Calculations on a WSTe/MoxW1−xS2 (x = 0.5) van der Waals heterostructure with r2SCAN+rVV10 with HSE06 band edges (remark: this method failed a lab check: barrier for holes) yield a barrier height for holes going from Mo0.5W0.5S2 to WSTe of -1.389 eV.